zinc-blende aluminum arsenide (110) in F-43m, cubic, 6.0 Å thick film | DFT-PBEsol | surface energy 0.9 J/m²
ordered Sc0.8In0.2N (010) in Immm, orthorhombic, 9.1 Å thick film | DFT-PBEsol (remark: doubtful: it includes the strain energy of another functional's geometry) | surface energy 1.3 J/m²
cinnabar-type mercury telluride (10-10), 17.8 Å thick film | DFT (r2SCAN) (remark: doubtful: it includes the strain energy of another functional's geometry) | surface energy 0.3 J/m²
Cd2Hg2SeTe3 (11-20) in R3m, rhombohedral, 11.6 Å thick film | DFT-PBE | surface energy 0.2 J/m²
ZrPtSi (110) in F-43m, cubic, 8.7 Å thick film | rSCAN (remark: doubtful: it includes the strain energy of another functional's geometry) | surface energy 2.1 J/m²
InGaAsBi (11-20) in R3m, rhombohedral, 8.8 Å thick film | DFT-PBEsol | surface energy 0.4 J/m²
Na5SrCaP3 (100) in I-4m2, tetragonal, 9.9 Å thick film | DFT-PBE | surface energy 0.4 J/m²
InPb4Te5 (100) in I4/mmm, tetragonal, 9.0 Å thick film | PET-MAD-S 1.6 (machine-learned potential) | surface energy 0.3 J/m²